First-principles data

r2SCAN predicts that Ca2MgZn4Al3 in P-4m2 has a C11 of 92.5 GPa, a C12 of 28.2 GPa, a C13 of 48.9 GPa, a C33 of 85.4 GPa, a C44 of 26.4 GPa and a C66 of 33.5 GPa.
r2SCAN gives CaCo4Sn4Ge2 in I-42m, #121 a C11 of 210 GPa, a C12 of 48.9 GPa, a C13 of 72.7 GPa, a C33 of 233 GPa, a C44 of 74.0 GPa and a C66 of 26.5 GPa.
r2SCAN gives Ho2OsGe2 in C2/m, #12 a C44 of 59.0 GPa, a C55 of 56.6 GPa, a C66 of 75.7 GPa, a C15 of -9.6 GPa, a C25 of 0.3 GPa and a C35 of 16.0 GPa.
r2SCAN gives Ti3PN in Cmcm, #63 a C11 of 335 GPa, a C12 of 140 GPa, a C13 of 122 GPa, a C22 of 274 GPa, a C23 of 141 GPa and a C33 of 419 GPa.